First-principles data

CsRbLi2Mo2O8 [P3]
functional: rSCAN
remark: doubtful: it includes the strain energy of another functional's geometry
mixing enthalpy with respect to P63 RbLiMoO4 and P63 CsLiMoO4: 1.650 meV per atom